First-principles data

PBEsol predicts that BeSnGe2P4 in I-4 has a calculated bandgap of 0.00 eV.

PBEsol gives Pt2AgAuGa4 in Pm (+2% (010) biaxial strain) a V/N of 16.5 Å^3/atom.